DFT results

At the AM05 level, hexagonal AlCu$_{3}$ (space group P6$_{3}$/mmc) shows an electronic DOS in a window of about ±0.4 eV centered on the Fermi energy of 0.306 states/eV per atom.

At the PBEsol level, Ta substituting for Ti in TiNiAl5 (space group R3m) (1 in 4) shows an electronic DOS in a window of about ±0.4 eV centered on the Fermi energy of 0.513 states/eV per atom.

At the r2SCAN+rVV10 level, tetragonal NiCuYBaO$_{5}$ (space group P4mm) shows an electronic DOS in a window of about ±0.4 eV centered on the Fermi energy of 0.366 states/eV per atom.

According to PBEsol, monoclinic Rh$_{7}$CuNb$_{8}$ (space group C2/m) (far configuration) has an electronic DOS in a window of about ±0.4 eV centered on the Fermi energy of 0.843 states/eV per atom and a pair interaction energy E$_{int}$ (negative values indicate attraction) of 0.023 eV.

According to HISS, tetragonal Au$_{4}$MgBa$_{2}$Si$_{3}$ (space group P$\bar{4}$m2) has an electronic DOS in a window of about ±0.4 eV centered on the Fermi energy of 0.319 states/eV per atom.

At the PBEsol+SOC level, Heusler AlCu$_{2}$Ti shows an electronic DOS in a window of about ±0.4 eV centered on the Fermi energy of 0.451 states/eV per atom.

At the HSE06 level, a neutral Au vacancy in PtAu2Zn (space group P4/mmm) (32-atom cell) shows an electronic DOS in a window of about ±0.4 eV centered on the Fermi energy of 0.160 states/eV per atom.

At the PBEsol level, a neutral V-on-Mn antisite (8-fold site) in Ti3VMn4 (space group P4/mmm) (32-atom cell) shows an electronic DOS in a window of about ±0.4 eV centered on the Fermi energy of 1.022 states/eV per atom, a spin polarization near E$_{F}$ of 1.77 %, a net spin magnetization integrated over the cell of 0.269 Bohr magnetons and a maximum spin magnetic moment on a single atom of 0.489 Bohr magnetons.